{"compound": "TaP", "space_group": "I4_1md", "system": "freestanding 0.57-nm-thick (001)-oriented thin film, thickness: 4 atomic layers, termination: asymmetric (Ta on top), adsorbate: Cl (ordered, top side only), coverage: 9 atoms/nm²", "method": "PBEsol on rescaled r²SCAN geometries", "remark": "not checked against measurements", "adsorption energy per Cl atom (against ½ Cl2, negative if bound, without zero-point energy) [eV]": -3.55}
{"compound": "a shorted capacitor of tetragonal (P4mm) PbTiO3 (001) between Ag(001) electrodes", "system": "16 cation planes thick, ending in TiO2 below and PbO above, fcc Ag strained to fit the film, abrupt single-domain model, polarized toward the top interface", "method": "PBEsol on r²SCAN+rVV10 geometries", "remark": "not checked against measurements; the electrode is strained by up to 5.0%; sensitive to the k-mesh; a band edge is near the Fermi level in r2SCAN+rVV10, so carriers may spill into the film", "out-of-plane electric field in the film (negative if it opposes the polarization) [MV/cm]": -2.7}
{"compound": "one F atom on free-standing graphene with a divacancy whose 4 rim atoms each carry one H", "method": "transition-state theory on RPBE-D3(0) on r²SCAN+rVV10 geometries", "remark": "not checked against measurements; the highest hop lies on one face, not in the crossing; rough, by a factor of ten or more; no tunnelling", "log10 of the rate of crossing the barrier through the sheet in s⁻¹ (from where it lands, 25 °C)": -14.7, "log10 of the rate of crossing the barrier through the sheet in s⁻¹ (from where it lands, 400 °C)": 0.9}
{"compound": "aqueous Si-O scission with H2F3⁻ as the etching species (Si(OSiH3)3-OSiH3 cluster for SiO2)", "system": "3 additional explicit water molecules, 1 M etchant, associative mechanism", "method": "LC-ωPBE-D3(BJ)/SMD//B3LYP-D4", "remark": "this method missed its lab check", "Gibbs energy of the reactant complex relative to the separated reactants (25 °C) [kJ/mol]": 41.7, "Gibbs energy of the first transition state relative to the separated reactants (Si-F forms, 25 °C) [kJ/mol]": 62.0, "Gibbs energy of the first intermediate relative to the separated reactants (adduct, 25 °C) [kJ/mol]": 44.7, "Gibbs energy of the second transition state relative to the separated reactants (H transfer, 25 °C) [kJ/mol]": 56.7, "Gibbs energy of the second intermediate relative to the separated reactants (adduct, 25 °C) [kJ/mol]": 53.0, "Gibbs energy of the third transition state relative to the separated reactants (Si-O breaks, 25 °C) [kJ/mol]": 60.2}
{"compound": "Si", "system": "substitutional Al next to the Ni interstitial, net magnetization 1 μB (q = 0), 0 μB (q = -1)", "method": "DD-r²SCAN", "remark": "such values missed their lab check", "emission width at 0 K (electron capture at charge 0) [eV]": 0.07, "emission width at 0 K (hole capture at charge -1) [eV]": 0.08}
{"compound": "Langmuir–Hinshelwood step Al(CH3)3* + NiCl2* → Al(CH3)3Cl* + NiCl* on Ni(111)", "method": "harmonic transition-state theory on r²SCAN+rVV10//rev-vdW-DF2", "remark": "the same calculation in rev-vdW-DF2 missed its lab check on barriers; a bond is so stretched that an adsorbate may be little more than its pieces; only an estimate, as no saddle converged", "log10 of the backward rate constant in s⁻¹ (300 °C, per site at unit coverages)": 10.0}
{"compound": "amorphous In-Ga-Zn oxide (In:Ga:Zn = 10:1:1)", "system": "In atom (bonded to 6 O; 3.01 Å from the defect) at interstitial H (charge +1; as a hydroxyl; nearest metals Zn at 2.5 Å, In at 2.8 Å, In at 2.9 Å, In at 3.0 Å and In at 3.0 Å)", "method": "LAK on r²SCAN geometries", "remark": "such values missed their lab check, which had only other elements; a learned potential made the glass; the structure isn't a minimum in HSE06; includes a lasting rearrangement of the glass", "quadrupole coupling C_Q of ¹¹⁵In [MHz]": -166}
{"compound": "zircon-type HfSiO4", "system": "substitutional B impurity at the Si site next to a substitutional P impurity at the Si site, global-minimum configuration found for each charge state", "method": "DD-r²SCAN", "remark": "not checked against measurements", "relaxation volume (charge +1, Fermi level at the valence band top) [Å³]": -7.2, "relaxation volume (charge +1, Fermi level at the conduction band bottom) [Å³]": -3.3}
{"compound": "m-HfO2", "system": "substitutional In impurity at the Hf site next to a substitutional Sn impurity at the Hf site, charge 0, spin 1/2, about C1 symmetry, nucleus: Hf with 7 O at 2.03 to 2.21 Å, 2.14 Å from the atom with the most spin", "method": "r²SCAN on HSE06 geometries", "remark": "a lower, rearranged state exists", "net spin on the atom (in its Voronoi cell) [electrons]": -0.014}
{"compound": "4H polytype of SiC (P6₃mc) in which vanadium occupies 1.56% of the silicon sites (7.6×10²⁰ dopants per cm³)", "system": "periodic array of neutral dopants, site beside 4 C (quasi-cubic), at the undoped r2SCAN lattice, site symmetry m", "method": "r2SCAN", "remark": "not checked against measurements; another form is close in energy, and other methods may prefer it", "mean linear lattice strain if the cell were freed [%]": 0.100, "lattice strain along c if the cell were freed [%]": 0.053, "lattice strain perpendicular to c if the cell were freed [%]": 0.123, "linear lattice strain per dopant density [Å³]": 1.32, "calculated change in the band gap from the dopants' lattice strain alone [eV]": 0.004}
{"compound": "α-cristobalite SiO2(101) with 4.9 single silanols per nm²", "system": "band of the O-H stretch of weakly hydrogen-bonded OH bonded to Hf and Si (one mode per cell) at the reacting site after the step O-HfCl3* + H2Se → O-HfCl2(SeH)* + HCl (earlier: HfCl4 binds at O-H and loses Cl as HCl), 1.6 nm² cell", "method": "HSE06-D3(BJ)", "remark": "not checked against measurements; the product may have lower forms", "infrared intensity (per cell, field normal to the surface) [km/mol]": 0.2}
{"compound": "amorphous mixed oxide of indium, gallium and zinc in the atomic proportions 5:1:6", "system": "O atom (neighbours Zn at 2.01 Å (which has 5 O), Zn at 2.02 Å (4 O), Zn at 2.12 Å (4 O), In at 2.21 Å (5 O)), quenched structure 7, no defects", "method": "r²SCAN ΔSCF", "remark": "not checked against measurements; a learned potential made the glass", "core-level O 1s binding-energy shift (relative to its element's mean in the defect-free film) [eV]": -0.18}
{"compound": "CH3CHCH* → CH3CCH* + H* on D0₂₃-ZrAl3(110), Al-terminated", "method": "harmonic transition-state theory on RPBE//rev-vdW-DF2", "log10 of the forward rate constant in s⁻¹ (200 °C)": 0.0, "log10 of the forward rate constant in s⁻¹ (300 °C)": 2.2, "log10 of the forward rate constant in s⁻¹ (400 °C)": 3.8, "log10 of the backward rate constant in s⁻¹ (300 °C, per site at unit coverages)": 3.9}
{"compound": "AlN", "system": "substitutional B impurity at the Al site next to a substitutional Zr impurity at the Al site, charge -1, spin 1, about Cs symmetry, nucleus: N with 3 Al at 1.83 to 1.85 Å and 1 Zr at 2.40 Å, 2.4 Å from the atom with the most spin", "method": "r²SCAN on HSE06 geometries", "remark": "sensitive to the k-mesh; in a test radical the isotropic part was over 25% off the all-electron value", "isotropic ¹⁴N hyperfine coupling a [MHz]": 6.25, "axial ¹⁴N hyperfine coupling b (A∥ = a + 2b) [MHz]": -0.81}
{"compound": "O3/Ru(0001) precovered with tmm at a density of 2.0 nm⁻²", "system": "1.02 nm² cell, tmm: trimethylenemethane", "method": "r²SCAN+rVV10//rev-vdW-DF2", "remark": "the same calculation in rev-vdW-DF2 missed its lab check on clean surfaces; an adsorbed state may be short-lived; it may split as it lands", "adsorption energy (negative if bound) [eV]": -3.55}
{"compound": "gaseous P4", "system": "name: tetraphosphorus", "method": "binary-encounter-Bethe (BEB) theory on Hartree-Fock orbitals with an ωB97M-V threshold", "remark": "this method missed its lab check", "peak total electron-impact ionization cross section [Å²]": 14.5}